Within r²SCAN+rVV10, Na_Ga in zincblende gallium(III) antimonide [F-43m] (remark: this charge state isn't settled) is found to have a Na–Sb nearest-neighbour bond length for charge 0 of 2.88 Å and a distance of the Na atom from the lattice site, charge 0 of 1.37 Å.